Simulation summary

Calculations on an intermediate of the gas-phase ligand exchange MoH(O)2Cl + BH3 → MoH2(O)2 + BH2Cl (singlet, whose only reacting bonds are the old Mo-Cl and the new Mo-H, off the path) with PW6B95-D3(BJ)//ωB97X-D3(BJ) (remark: not checked against measurements) yield a ΔH_298 with respect to the isolated reactants of -154.4 kJ mol⁻¹. With r2SCAN+rVV10//rev-vdW-DF2, we obtain for Si2Cl6(a) → SiCl2SiCl3(a) + Cl(a) on CoSi2(110)-Co/Si (remark: the same calculation in rev-vdW-DF2 missed its lab check; DFT didn't follow the whole path) a forward barrier E_a,fwd, referenced to the adsorbed reactant of 0.43 eV and an E_TS − E(gas-phase reactant) of -0.24 eV. Calculations on a gain peak (mostly the antisymmetric C-H stretch of CH3 bonded to N; the lower in wavenumber of 2 such) in the infrared difference spectrum (after less before, reacting groups only, field normal to the surface, 20 cm-1 line width) of the step Hf-O-H* + Hf(NMe2)4 → Hf-O-Hf(NMe2)3* + HNMe2 (earlier: HfCl4 binds at O-H and loses Cl as HCl, then H2O replaces the grafted group's Cl with OH, releasing HCl (three times)) on α-cristobalite SiO2(101) with 4.9 single silanols per nm² (1.6 nm² cell) with r2SCAN+rVV10 (remark: not checked against measurements; the product may have lower forms) yield an increase in I_IR per cell, reported as one line of the same peak amplitude of 57 km/mol. With r2SCAN+rVV10, we obtain for adsorbed Zn cluster of size n = 5 on Cu(100) (most favorable stacked or standing-up configuration) a minimum Zn–Zn distance within the cluster of 2.51 Å, a minimum distance to surface Cu atoms of 2.42 Å, a net Bader charge of the cluster of 0.47 e, a net spin magnetisation of the cluster by Hirshfeld partitioning of 0.0 Bohr magnetons and an E_adh (vs. isolated cluster at its as-adsorbed geometry, positive if bound) of 7.50 eV. Calculations on an O atom (bonded to 3 In at 2.06 to 2.18 Å) in In-Ga-Zn oxide (amorphous, 3:1:1 metal atomic ratio) (non-defective cell, melt-quench realization 5) with r2SCAN with semicore states (remark: such values missed their lab check; a learned potential made the glass) yield an electric quadrupole coupling constant C_Q of the O-17 nucleus of 3.09 MHz. Calculations on K at an interstitial site in zinc-blende BP [F-43m] with DD-RSH-CAM (remark: this charge state isn't settled) yield a nearest-neighbour K–B distance, charge state +1 of 2.32 Å and a nearest-neighbour K–P distance, charge state -1 of 2.45 Å. With PBEsol on HSE06 geometries, we obtain for a Mg dopant on a Si site neighboring an O dopant on a C site in 4H-SiC (4H polytype, charge +1, spin 1/2, on the hexagonal site of C and the quasi-cubic site of Si, about C1 symmetry, nucleus: C with 4 Si at 1.88 to 1.90 Å, 2.89 Å from the atom with the most spin, the lower in isotropic coupling's size of 2 such) a ¹³C isotropic hyperfine parameter a_iso of 8.32 MHz, a dipolar part of the ¹³C hyperfine interaction, (A∥ − A_iso)/2 of 5.86 MHz and a Voronoi spin population of the atom of 0.055 electrons. With rev-vdW-DF2, we obtain for Ni(CH2CHCH2)2* → Ni(CH2CHCH2)(CH2CHCH)* + H* on Al/Ni-terminated NiAl(110) with 10.7 H/nm² preadsorbed (0.94 nm² surface supercell) (remark: this method missed its lab check on clean surfaces' barriers; the layer rearranges into a higher form than its reference, and a lower one may exist) a forward barrier E_a,fwd, referenced to the adsorbed reactant of 1.36 eV, an E_TS − E(gas-phase reactant) of 0.58 eV and a transition-state energy relative to that on the clean surface, both referenced to the gas phase of 0.90 eV. With G0W0@ωB97X-D3(BJ)//ωB97X-D3(BJ), we obtain for gaseous Sc(OMe) (name: methoxoscandium) (remark: not checked against measurements) an ionisation energy of occupied level 7, counted from the highest, degenerate levels grouped of 39.4 eV. Calculations on the gas-phase dissociative ionization e⁻ + Se(NH2)(OtBu) → Se(OtBu)⁺ + NH2 + 2 e⁻ with ωB97M-V//ωB97X-D3(BJ) (remark: not checked against measurements) yield a thermochemical onset at 0 K of 10.76 eV. Calculations on a Nb dopant on a Hf site neighboring a Zr dopant on a Hf site in monoclinic HfO2 (charge 0, spin 1/2, about C1 symmetry, nucleus: Nb with 7 O at 2.00 to 2.26 Å, part of the defect and with the most spin) with r2SCAN on HSE06 geometries (remark: transition-metal guests' couplings missed their lab check; the orbital term is left out, and may be large; in a test radical the isotropic part was over 25% off the all-electron value) yield an anisotropic hyperfine constant b of ⁹³Nb (A∥ = a + 2b) of 95.7 MHz. Calculations on the band of the N-H stretch of hydrogen-bonded NH bonded to three Al (one mode per cell) at the reacting site after the step N-H* + N-Hf(NH2)3* → (N)2Hf(NH2)2* + NH3 (earlier: HfCl4 binds at N-H and loses Cl as HCl, then NH3 replaces the grafted group's Cl with NH2, releasing HCl (three times)) on AlN(10-10) surface with each top-layer Al capped by one NH2 and each top-layer N by one H (0.9 nm² supercell) with rev-vdW-DF2 (remark: the product may have lower forms) yield a harmonic vibrational wavenumber ν̃ of 3036 1/cm. With r2SCAN+rVV10 on rev-vdW-DF2 geometries, we obtain for an ordered monolayer of the carboxylic acid C7H6O2 (R-COOH → RCOO* + H*, R = phenyl, H* on a surface anion) on bare tetragonal SrTiO3(001), TiO2-ended (remark: not checked against measurements; a small difference, which magnifies errors) a reaction energy per additional molecule as coverage goes from 2.20 to 3.30 nm⁻² (negative if favourable) of -2.8 eV and a reaction energy per additional molecule as coverage goes from 3.30 to 4.95 nm⁻² (negative if favourable) of -1.5 eV. With RPBE on r2SCAN geometries, we obtain for a Sb dopant on a Si site in Pd2Si [P-62m] (lowest-energy inequivalent site) (remark: not checked against measurements) a Sb impurity formation energy, referenced to bulk Sb and bulk Si of 0.76 eV. With r2SCAN with a full core hole, we obtain for an O atom (of a hydroxyl; neighbours In at 2.13 Å (which has 6 O), In at 2.29 Å (6 O), In at 2.31 Å (5 O); H at 0.989 Å; 0.99 Å from the defect) at interstitial H (charge +1; as a hydroxyl; nearest metals In at 2.3 Å, In at 2.6 Å, In at 2.7 Å, In at 2.7 Å and Ga at 3.0 Å) in amorphous In-Ga oxide (In:Ga = 2:1) (1 eV broadening, energy scale calibrated to ZnO's measured peak) (remark: such values missed their lab check; a learned potential made the glass) a leading-edge position of the O K-edge XAS at σ_abs = 0.25 Mb of 533.26 eV, a spectral centroid E_c of the oxygen K-edge absorption in the range 528 to 548 eV of 539.66 eV, an O K-edge XAS peak position (1st of 3 peaks) of 536.7 eV, an energy position of oxygen K-edge XANES peak 2 of 3 of 539.7 eV and an O K-edge absorption peak energy (3rd of 3 peaks) of 546.1 eV. Calculations on the transition state of the gas-phase ligand exchange NbH3F2 + SiH4 → NbH4F + SiH3F (singlet path) with ωB97X-D3(BJ) yield a length of the breaking Nb–F bond of 2.14 Å, an order of the breaking niobium-fluorine bond from Mayer analysis of 0.35, a length of the breaking Si–H bond of 1.62 Å, an order of the breaking silicon-hydrogen bond from Mayer analysis of 0.57, a Nb-H distance (forming bond) of 1.92 Å and a forming-bond Nb-H Mayer BO of 0.39. Calculations on Ti(N(CH3)2)2Cl2 adsorbed on Al-terminated Al3Ti(110) precovered with 2.9 N(CH3)2 per nm² (1.4 nm² surface supercell) with optB88-vdW//rev-vdW-DF2 (remark: the same calculation in rev-vdW-DF2 missed its lab check on clean surfaces; the layer rearranges into a higher form than its reference, and a lower one may exist) yield a surface binding energy of the adsorbate, E_b (negative if bound) of -0.83 eV and a shift in adsorption energy vs. the clean surface (positive if weaker) of 1.40 eV. With ωB97M-V/SMD//B3LYP-D4, we obtain for HF/HCl-induced Si–O scission in Si(OH)F2-OSi(OH)3 (a cluster mimicking SiO2) in aqueous medium (associative reaction path, 1 M etchant as a preformed complex, 3 added explicit waters) (remark: this method missed its lab check) a Gibbs free energy of the product complex relative to the separated reactants at 25 °C of 14.6 kJ mol⁻¹. Calculations on a C atom (bonded to 3 H and C; one of 2 alike) of intact adsorbed Hf(MeCp)2Me(OMe) on OH-terminated m-ZrO2(-111) (4.5 bridging OH nm⁻²) (surface coverage 0.75 nm⁻²) with r2SCAN ΔSCF on r2SCAN+rVV10 geometries (remark: its lab check passed, but had no case like this) yield a C 1s core ionization energy (relative to the vacuum level of the surface with no adsorbate, calibrated using one experimental peak) of 289.78 eV. With LDA on r2SCAN+rVV10 geometries, we obtain for an isolated slab of 6 cation layers cut parallel to the (100) plane of β-Ga2O3 (space group C2/m) (indexed on a 12.2 × 3.0 × 5.8 Å cell, 2×1 cell, bare, doped with 1 Si for Ga and 1 N for O per 35 Å² cell, dopants in the outermost cation layer) (remark: the same calculation in r2SCAN+rVV10 missed its lab check) a dopant segregation energy referenced to the film's central layers (negative when segregation is favoured) of 0.117 eV per Si. With DFT-HSE06, we obtain for a Ca dopant on an Al site neighboring a F dopant on an O site in alpha-Al2O3 [R-3c] (charge +1, spin 1/2, about C1 symmetry, nucleus: Al with 6 O at 1.83 to 1.98 Å, 3.28 Å from the atom with the most spin) (remark: the isotropic part lacks core polarization) a smallest-magnitude principal value of the ²⁷Al hyperfine tensor of -8.84 MHz, an aluminum-27 A-tensor principal value ranked second by magnitude of -11.5 MHz and an aluminum-27 A-tensor principal value with the largest magnitude of -11.7 MHz. With DFT-PBEsol, we obtain for nickel atoms randomly occupying aluminum lattice sites in ScAl3 [Pm-3m] (Al-site fraction 4%, overall site fraction 2.9/100) a root-mean-square displacement of atoms from their ideal lattice positions of 0.06 Å and a peak principal strain w.r.t. the perfect crystal of equal volume, any cell, error up to 2 percentage points of 0.3 %. With ωB97X-D3(BJ), we obtain for the gas-phase silylation Co(Me-amd)2 + SiH4 → Co(Me-amd)(SiH3) + HMe-amd (HMe-amd: N,N'-dimethylacetamidine, Me-amd: N,N'-dimethylacetamidinate) a Δ_rS(298 K, 1 bar) of 64.9 J/(mol K) and a reaction zero-point energy change ΔE_ZPE of 10.4 kJ mol⁻¹. Calculations on aluminum on the silicon site near the interface of Si3N4 on polar-face Al0.25Ga0.75N (1.7 Å into the amorphous Si3N4 from interface 1, the metal face, (0001), of Al0.25Ga0.75N against Si3N4, at a site bonded to 4 N, Fermi level at the VBM of Al0.25Ga0.75N, against fcc Al and Si) with HISS (remark: one site in one model; a hybrid's energy for a metal is a doubtful reference; not checked against measurements) yield a formation energy for a defect charge of +1 of 0.75 eV, a formation energy for a defect charge of 0 of 1.62 eV and a formation energy for a defect charge of -1 of 3.24 eV. With PBEsol + spin-orbit coupling + Landauer transport, we obtain for O at the grain boundary of a Σ3 (112)[1-10] symmetric tilt bicrystal of fcc Ir (interstitial, 2.76 solute atoms/nm²) (remark: the same calculation in r2SCAN missed its lab check on pure metals' clean boundaries; may not be converged) a change in specific resistance relative to the clean grain boundary of -0.025 fΩ m², an areal resistance of 0.577 fΩ m², a mean electron reflectance of 52.3 % and a Landauer–Büttiker conductance per unit area of 0.9065 ×10¹⁵ S/m². With optB88-vdW on rev-vdW-DF2 geometries, we obtain for an ordered monolayer of the carboxylic acid C19H38O2 (R-COOH → RCOO* + ½ H2, R = octadecyl) on bare W(110) (4.72 molecules per nm², 1 per cell) (remark: this kind of calculation missed its lab check; such changes were mostly too negative; noisy by about 0.05 eV; a carboxylate has bent over, and binds through its carbon too) a Φ_coated − Φ_uncoated of -1.09 eV. With rev-vdW-DF2, we obtain for the band of the umbrella of CH3 bonded to N (mixed with the antisymmetric deformation of CH3 bonded to Si; 2 modes per cell) at the reacting site after the step SiMe3(NMe2) → SiMe3* + NMe2* on bare Rh(111) (1.0 nm² cell) (remark: not checked against measurements; the product may have lower forms) an absolute IR intensity A per cell (E-field perpendicular to the surface) of 2.7 km/mol. Calculations on the gas-phase dissociative ionization e⁻ + PPhCl2 → PPhCl + Cl⁺ + 2 e⁻ with CCSD(T)//ωB97X-D3(BJ) (remark: not checked against measurements) yield a thermochemical onset at 0 K of 16.15 eV. Calculations on the gas-phase dissociative electron attachment e⁻ + ZnH(OSiMe3) → ZnH⁻ + OSiMe3 with CCSD(T)//ωB97X-D3(BJ) (remark: not checked against measurements) yield a thermochemical onset at 0 K of 4.03 eV. Calculations on one He atom on free-standing monolayer h-BN with a 13-atom hole (the three rings about one B) whose 9 rim atoms each carry one H with HSE06-D3(BJ) on r2SCAN+rVV10 geometries (remark: r2SCAN+rVV10 missed its lab check on the few such cases measured) yield a physisorption energy (negative if bound) of -0.025 eV. Calculations on polar Pca2₁ Hf0.75Zr0.25O2 containing Ca on 3.12% of cation sites together with compensating O-site vacancies on 1.56% of O sites (σ = 0, Hf23Zr8CaO63 SQS (one configuration), homogeneous P reversal through P4_2/nmc) with DFT (LDA) (remark: the same calculation in r2SCAN+rVV10 missed its lab check; real films switch at far lower fields) yield a theoretical intrinsic coercivity from the steepest slope of the polarization-reversal path, forward of 11.5 MV/cm and an intrinsic coercive field for backward switching, from the steepest slope of the energy path of 10.8 MV/cm. With r2SCAN with semicore states, we obtain for a Zn atom (bonded to 4 O at 1.96 to 2.16 Å) in a-Ga-Zn-O (cation ratio Ga:Zn = 1:2) (non-defective cell, melt-quench realization 4) (remark: such values missed their lab check; a learned potential made the glass) a ⁶⁷Zn NQCC (C_Q) of 32.5 MHz.